wurtzite AlN (space group P63mc), vanadium (V, which isn't a vacancy) on Al's site, charge 0, spin 1, about C3v symmetry, nucleus: N with 3 Al at 1.87 to 1.89 Å and 1 V at 1.97 Å, 1.97 Å from the atom with the most spin, mean of 3 alike
functional: r2SCAN on HSE06 geometries
remark: in a test radical the isotropic part was over 25% off the all-electron value
isotropic ¹⁴N hyperfine coupling a: -1.90 MHz
axial ¹⁴N hyperfine coupling b (A∥ = a + 2b): -0.47 MHz